{"formula": "ScMgNi5", "sg": "P1, #1", "xc": "r2SCAN", "volume [Å³ per atom]": 12.7}
{"formula": "SnOF2", "sg": "Immm, #71", "xc": "HSE06", "volume [Å³ per atom]": 14.6}
{"formula": "MgPdTe", "sg": "F-43m, #216", "xc": "r²SCAN+rVV10", "volume [Å³ per atom]": 21.2}
{"formula": "MnFe2PtB2", "sg": "I41md, #109", "xc": "r2SCAN", "volume [Å³ per atom]": 10.4}